Compound	Symmetry	Case	Method	Remark	Result
H8P2ClF	No. 216	-	PBEsol	-	frequency of the lowest Γ-point optical mode (negative values denote imaginary frequencies) -110.0 cm⁻¹; average high-frequency dielectric constant 3.579; directionally averaged long-wavelength refractive index 1.892; double refraction (ne − no) 0.000
Ba2TiSnS6	P4mm	-0.8% biaxial strain in the (001) plane	LDA	doubtful: it relaxed to a cell whose proportions differ from the given one's by over 8%	DOS near EF (about ±0.2 eV) 0.298 states/eV per atom; elastic strain energy 0.724 meV/atom; mean in-plane normal stress in the tension-positive convention -0.644 GPa
magnesium copper gallium selenide Mg2CuGaSe4	No. 82	at p = 6 GPa	r2SCAN	-	volume per atom 22.0 Å³/atom
C4H12Sn	No. 62	-	HISS	-	theoretical direct band gap 6.853 eV; hole effective mass (harmonic mean over directions) 5.385 mₑ